DFT results

* Ba3InN3 in P6_3/m: r2SCAN meta-GGA formation energy -0.5 eV atom⁻¹
* Zr3C2Sb in P63/mmc: r2SCAN, with faces that a learned potential relaxed and DFT didn't energy of formation of a 5 nm nanocrystal based on surface slabs optimised with an ML potential instead of DFT -0.692 eV atom⁻¹
* AlBeN4PZn (102) in I-4: r2SCAN meta-GGA γ_surf 2.5 J/m²
* Al2MnRh5 in P4/mmm: r2SCAN meta-GGA formation energy -0.6 eV atom⁻¹